{"compound": "monoclinic HfO2", "space_group": "P21/c", "system": "Ti on Hf's site, charge +1, spin 1/2, about C1 symmetry, nucleus: Hf with 7 O at 2.03 to 2.27 Å, 2.27 Å from the atom with the most spin", "method": "r2SCAN on HSE06 geometries", "remark": "hardly checked against measurements for such a metal; the isotropic part lacks core polarization", "Hf-177 isotropic HFCC [MHz]": -12.4, "dipolar ¹⁷⁷Hf hyperfine coupling constant T (A∥ = a_iso + 2T) [MHz]": -0.55}
{"compound": "zircon-type HfSiO4", "system": "Hf vacancy, charge -3, spin 1/2, about Cs symmetry, nucleus: Hf with 8 O at 2.08 to 2.30 Å, 4.23 Å from the atom with the most spin", "method": "DD-PBE0 on HSE06 geometries", "remark": "this charge is never the stable one; the isotropic part lacks core polarization", "Hf-177 isotropic HFCC [MHz]": -1.31, "dipolar ¹⁷⁷Hf hyperfine coupling constant T (A∥ = a_iso + 2T) [MHz]": 0.13}